At the r²SCAN level, Th₂N₂Te [I4/mmm, tetragonal] shows a one-dimensional rms displacement of Th atoms at 298 K of 0.068 Å, a one-dimensional rms displacement of N atoms at 298 K of 0.078 Å and a one-dimensional rms displacement of Te atoms at 298 K of 0.103 Å. According to r²SCAN with spin–orbit coupling, HgAsP [P3m1] (remark: The undoped crystal's own electrons and holes change the coefficient by 10 μV/K or more up to 10¹⁹ per cm³ at 600 K and up to 10¹⁹ at 900 K, and the second set's often at heavier doping and lower temperature too. Those values, of which some even have their sign reversed, hang on the gap, and on giving electrons and holes the same relaxation time. r2SCAN usually makes a gap too narrow. HSE06 gives these bands a gap of 0.61 eV) has an intrinsic S at T = 300 K (DOS scattering model) of -674 uV/K, an intrinsic S at T = 600 K (DOS scattering model) of -329 uV/K and an intrinsic S at T = 900 K (DOS scattering model) of -207 uV/K.